DFT results

crystal  system  method  remark  quadrupole coupling C_Q of ⁷¹Ga [MHz]
amorphous InGaZnO4 (cooled at 270 K/ps)  Ga atom (bonded to 4 O at 1.78 to 1.90 Å), defect-free, quenched sample 5  LAK on r2SCAN geometries  such values missed their lab check; a learned potential made the glass  -21.8